crystal; space group; system; functional; result
AlB2AsPSb; Cm; -; PET-OMAD-S (machine-learned potential); "longitudinal speed of sound in a polycrystal 6.278 km/s; transverse speed of sound in a polycrystal 3.593 km/s; elastic Debye temperature 459.8 K"
cubic SiC₂N₄; Pn3̄m; Co_{C} defect, 1 of 16 replaced; hybrid DFT (HSE06); substitution energy 4.45 eV